Calculated properties

| Compound | Space group | Method | Occupation n_3d per Co atom | EF-referenced center of mass of the occupied Co 3d partial DOS [eV] |
|---|---|---|---|---|
| orthorhombic LaYCo10 | Pmmm, orthorhombic | r²SCAN | 7.7 | -2.74 |